Computed values

HfAl₂CaO₆ (No. 123); DFT-PBE; average electron effective mass 0.59 mₑ